DFT results

Task: estimate the r2SCAN+rVV10 result for the V_Mn[0] defect (9-fold site) in Ca2Mn2O2SSe (P1, triclinic) (32-atom supercell, elemental reference states) (remark: doubtful: it includes the strain energy of another functional's geometry).
Answer: E_form 3.61 eV

Task: estimate the DFT-HSE06 result for a neutral Kr interstitial in RbMgIrCl6 (P312) (27-atom cell, from the pure elements) (remark: doubtful: it includes the strain energy of another functional's geometry).
Answer: E_form 0.65 eV

Task: estimate the DFT-HSE06 result for a neutral Rh vacancy (site 2 of 3) in Rh5NiIn6 (P2/m) (24-atom cell, from the pure elements) (remark: doubtful: it includes the strain energy of another functional's geometry).
Answer: E_form 1.26 eV

Q: What does DFT-r2SCAN give for a neutral Zr-on-Ge antisite (9-fold site) in ZrRh6Ge4 (P-6m2) (33-atom cell, from the pure elements)?
A: The E_form is 0.80 eV.

Q: What does SevenNet-0 (machine-learned potential) give for a neutral Ti-on-Na antisite in Na2Ti6O13 (C2/m) (42-atom cell, from the pure elements)?
A: The E_form is 1.38 eV.

Q: What does r2SCAN+D4 give for the Al_Sb[0] defect in GaAl3As3Sb (P3m1, trigonal) (32-atom supercell, elemental reference states) (remark: doubtful)?
A: The E_form is 2.10 eV.

Task: estimate the DFT-PBEsol result for the V_Ca[0] defect in CaNi5 (P6/mmm, hexagonal) (Ni-rich limit, 36-atom supercell).
Answer: E_form 3.17 eV

Q: What does SevenNet-0 (machine-learned potential) give for the Bi_i[0] defect in Bi2InSe4I (C2/m, monoclinic) (24-atom supercell, elemental reference states)?
A: The E_form is 0.78 eV.

Task: estimate the PET-MAD-S 1.6 (machine-learned potential) result for the Te_Se[0] defect (site 2 of 5) in Cd8Se7Te (Pm, monoclinic) (32-atom supercell, elemental reference states).
Answer: E_form 0.42 eV

Q: What does DFT-r2SCAN give for the Ti_Ta[0] defect in TiTaCo2 (P4/mmm, tetragonal) (32-atom supercell, elemental reference states)?
A: The E_form is -0.20 eV.

Q: What does DFT-PBEsol give for the V_Cu[0] defect (next to 2 Cu and 8 Zn) in MgCu3Zn9 (P-1, triclinic) (26-atom supercell, elemental reference states)?
A: The E_form is 0.66 eV.

Q: What does SevenNet-0 (machine-learned potential) give for a neutral As vacancy (3-fold site) in LaAs5 (P21/m) (36-atom cell, As-rich) (remark: doubtful: it relaxed to a cell whose proportions differ from the given one's by over 8%)?
A: The E_form is 0.43 eV.

Task: estimate the PET-OMat-S+D3(BJ) (machine-learned potential) result for the V_Se[0] defect (site 3 of 3) in Cd2Hg2Se3Te (P1, triclinic) (32-atom supercell, elemental reference states).
Answer: E_form 1.31 eV

Q: What does DFT-HSE06 give for the V_Ge[0] defect (next to 6 Co and 3 Mn) in MnCoGe (P31m, trigonal) (27-atom supercell, elemental reference states) (remark: doubtful: it includes the strain energy of another functional's geometry)?
A: The E_form is 1.19 eV.

Q: What does DFT-PBEsol give for a neutral Nb vacancy (site 2 of 4) in Nb15Ru (Pm-3m) (32-atom cell, Nb-rich)?
A: The E_form is 2.37 eV.

Task: estimate the DFT-r2SCAN result for the Vac_V[0] defect in V2W (I4/mmm, tetragonal) (V-rich limit, 27-atom supercell).
Answer: E_form 3.44 eV

Q: What does DFT-HSE06 give for the H_i[0] defect in Sn2Ge3SiN8 (R3m, rhombohedral) (28-atom supercell, elemental reference states) (remark: doubtful: it includes the strain energy of another functional's geometry)?
A: The E_form is 1.81 eV.

Q: What does DFT-PBEsol give for a neutral Ca vacancy (site 1 of 2) in Ba5Sr4Ca4 (P-1) (26-atom cell, from the pure elements)?
A: The E_form is 0.81 eV.

Q: What does DFT-r2SCAN give for the Pd_Pt[0] defect (next to 5 Ge, 2 Pd, 2 Pt and 1 Si) in Pd3Pt5Si2Ge6 (Pm, monoclinic) (32-atom supercell, elemental reference states)?
A: The E_form is 0.16 eV.

Task: estimate the DFT-r2SCAN result for a neutral Sn vacancy in Pt9InSn2 (P4/mmm) (24-atom cell, from the pure elements).
Answer: E_form 2.80 eV

Task: estimate the PET-MAD-S 1.6 (machine-learned potential) result for the Se_i[0] defect in Sc2TeSe (R-3m, rhombohedral) (28-atom supercell, elemental reference states).
Answer: E_form 2.12 eV

Q: What does SCAN+rVV10 give for a neutral Rb vacancy (17-fold site) in Rb2ZnAsH (P21/m) (30-atom cell, from the pure elements) (remark: doubtful: it includes the strain energy of another functional's geometry)?
A: The E_form is 2.37 eV.

Task: estimate the DFT-PBEsol result for the V_Ga[0] defect in In2Ga2PAs3 (Fmm2, orthorhombic) (32-atom supercell, elemental reference states).
Answer: E_form 3.23 eV

Q: What does DFT-r2SCAN give for the B_i[0] defect in Cu2In (Fd-3m, cubic) (In-rich limit, 24-atom supercell)?
A: The E_form is 2.66 eV.